DFT results

## MgZn₂S₃ [C222, #21]
SevenNet-0+D3(BJ) (machine-learned potential) results
atomic volume: 20 A^3/atom

## Ba2SnTiO6 [Fm-3m]
LDA results
calculated minimum direct energy gap: 3.011 eV